DFT results

Crystal  Symmetry  System  observed  Functional  Result
Mg2SnI6  #160  -  -  r²SCAN+rVV10  density 4.69 g/cm3; decomposition energy (negative if stable) 12 meV atom⁻¹; cohesive energy per atom 2.73 eV/atom
PbCdRu2O7  #74  -  -  r2SCAN meta-GGA  density 7.89 g/cm3; decomposition energy (negative if stable) -13 meV atom⁻¹; cohesive energy per atom 4.53 eV/atom; electronic density of states at the Fermi level N(E_F) 0.22 per eV per atom
LaAg7Al6O14  #148  -  -  r2SCAN meta-GGA  density 6.34 g/cm3; cohesive energy per atom 5.14 eV/atom
YZrCu2  Amm2  -  -  DFT (PBEsol)  density 6.83 g/cm3; decomposition energy (negative if stable) 80 meV atom⁻¹; electronic density of states at the Fermi level N(E_F) 1.24 per eV per atom
Re3Pd  #194  without spin polarization  -  r2SCAN meta-GGA  density 18.96 g/cm3; cohesive energy per atom 6.74 eV/atom; electronic density of states at the Fermi level N(E_F) 0.347 per eV per atom
CsW2O6  #227  -  -  r2SCAN meta-GGA  density 7.18 g/cm3; decomposition energy (negative if stable) 28 meV atom⁻¹; cohesive energy per atom 6.09 eV/atom; electronic density of states at the Fermi level N(E_F) 0.49 per eV per atom
YCu31O48  #146  -  -  r²SCAN+U  density 6.07 g/cm3; decomposition energy (negative if stable) 222 meV atom⁻¹
Bi14Mo5O36  C2  -  -  r2SCAN meta-GGA  density 7.92 g/cm3; decomposition energy (negative if stable) 1 meV atom⁻¹; cohesive energy per atom 4.62 eV/atom
Tl2Sc6Sb3Te6  P-31m  -  -  r2SCAN meta-GGA  density 5.75 g/cm3; decomposition energy (negative if stable) 24 meV atom⁻¹; cohesive energy per atom 4.04 eV/atom; electronic density of states at the Fermi level N(E_F) 0.16 per eV per atom
PtCu2Si3  #194  -  -  r2SCAN meta-GGA  density 8.07 g/cm3; decomposition energy (negative if stable) 340 meV atom⁻¹; cohesive energy per atom 4.50 eV/atom; electronic density of states at the Fermi level N(E_F) 0.16 per eV per atom
LuGeSe3  P21/c  -  -  r²SCAN+D4  density 7.21 g/cm3; decomposition energy (negative if stable) 119 meV atom⁻¹
La6AgBi5  #12  -  -  r2SCAN meta-GGA  density 7.59 g/cm3; decomposition energy (negative if stable) 64 meV atom⁻¹; cohesive energy per atom 4.23 eV/atom; electronic density of states at the Fermi level N(E_F) 0.61 per eV per atom
Sr8Pd  Fm-3m  -  -  DFT (PBEsol)  density 3.14 g/cm3; electronic density of states at the Fermi level N(E_F) 0.93 per eV per atom
RhSn11Ge3SbO32  #42  -  -  r2SCAN meta-GGA  density 6.83 g/cm3; decomposition energy (negative if stable) 31 meV atom⁻¹; cohesive energy per atom 4.81 eV/atom
VO2Cl (vanadium dioxychloride)  #46  -  VO2Cl (phase not stated): density = 2.29 g/cm³ (293 K, pycnometry)  r²SCAN+rVV10  density 3.16 g/cm3; cohesive energy per atom 5.02 eV/atom
Ba31CaTi7SiN32  #1  -  -  r²SCANh  density 5.65 g/cm3; decomposition energy (negative if stable) 62 meV atom⁻¹